First-principles data

Q: What does r2SCAN give for a Zn atom (with a share of the trapped electrons; neighbours O at 1.94, 1.99 and 2.17 Å; nearest metal Zn at 2.44 Å; 1.83 Å from the defect) at an O vacancy holding one H (charge -1; as H on metal; the missing O was bonded to 4 Zn; nearest metals Zn at 1.8 Å, Zn at 1.8 Å, Zn at 2.0 Å, Zn at 2.1 Å and Zn at 2.9 Å) in amorphous oxide of In and Zn in the atomic ratio 1:2 (remark: a learned potential made the glass; it may ionize in a larger cell; metals trap two of the electrons, and in HSE06 such forms are almost never as stable as charge +1)?
A: The n_s(defect) − n_s(no defect) within the same atom's sphere is 0.06.

Q: What does r2SCAN give for a Zn atom (with a share of the trapped electrons; neighbours O at 1.98, 2.04 and 2.23 Å; nearest metal Zn at 2.34 Å; 4.12 Å from the defect) at interstitial H (charge -1; as a hydroxyl; nearest metals Zn at 2.2 Å, Zn at 2.4 Å, Zn at 2.4 Å, Zn at 2.4 Å and Zn at 2.7 Å) in amorphous oxide of Ga and Zn in the atomic ratio 1:2 (remark: a learned potential made the glass; metals trap two of the electrons, and in HSE06 such forms are almost never as stable as charge +1; includes a lasting rearrangement of the glass)?
A: The n_s(defect) − n_s(no defect) within the same atom's sphere is 0.10.

Q: What does r2SCAN give for a Ga atom (with a share of the trapped electrons; neighbours O at 1.84, 1.93 and 2.01 Å; nearest metal Zn at 2.39 Å; 1.67 Å from the defect) at an O vacancy with one H 3.5 Å away (charge -1; as H on metal; the missing O was bonded to 1 Ga and 3 Zn; the metals nearest to the vacant site are Zn at 1.5 Å, Ga at 1.7 Å, Zn at 2.0 Å, In at 3.3 Å and Ga at 3.5 Å) in amorphous In-Ga-Zn-O (In:Ga:Zn = 3:2:1) (remark: a learned potential made the glass; metals trap two of the electrons, and in HSE06 such forms are almost never as stable as charge +1)?
A: The n_s(defect) − n_s(no defect) within the same atom's sphere is 0.13.

Task: estimate the r2SCAN result for a Zn atom (with a share of the trapped electrons; neighbours O at 1.94, 1.97 and 2.00 Å; nearest metal Ga at 2.51 Å; 1.54 Å from the defect) at an O vacancy (charge 0; the missing O was bonded to 2 In and 1 Ga; nearest metals Zn at 1.5 Å, Ga at 1.8 Å, In at 2.2 Å, In at 2.4 Å and In at 3.7 Å) in amorphous In-Ga-Zn-O (In:Ga:Zn = 1:2:1) (remark: a learned potential made the glass).
Answer: n_s(defect) − n_s(no defect) within the same atom's sphere 0.06